First-principles data

Al on Zr's site (3.1 Å into the orthorhombic Hf0.5Zr0.5O2 from the electrode's outer plane that the polarization points away from; nearest its centre are Al at 0.0 Å, O at 1.8 Å and O at 1.8 Å) in a stack of orthorhombic-phase Hf<sub>0.5</sub>Zr<sub>0.5</sub>O<sub>2</sub> with TiN(111) top and bottom electrodes and 5.6 O atoms added per nm² was studied in PBEsol on r2SCAN geometries (remark: atoms' shifts narrowly missed their lab check; one small model of the interface; the oxide has a head-to-head domain wall), where its defect-induced initial-state O 1s binding-energy shift for one atom 1.8 Å from the defect center (3rd highest value among 3 site types at that distance) equals -0.32 eV, its initial-state ΔBE of O 1s induced by the defect, mean of 2 atoms at 1.8 Å from the defect's centre, the 2nd most positive of 3 sorts at that distance equals -0.21 eV, its defect-induced initial-state O 1s binding-energy shift for one atom 1.8 Å from the defect center (highest value among 3 site types at that distance) equals -0.11 eV, its defect-induced initial-state O 1s core-level shift for one atom 2.9 Å from the defect center equals -0.54 eV, its defect-induced initial-state Hf 4f core-level shift for one atom 3.1 Å from the defect center equals -0.15 eV and its defect-induced initial-state O 1s core-level shift for one atom 3.1 Å from the defect center equals -0.39 eV.